| compound | space group | case | method | remark | result |
|---|---|---|---|---|---|
| Ba2TiSnO6 | No. 123 | at 16 GPa | PBEsol | - | calculated smallest direct gap 3.149 eV |
| Li4Cl3Br | C2/m | -1.2% biaxial strain in the (010) plane | PBEsol | doubtful | mh* (harmonic average over directions) 1.072 m0 |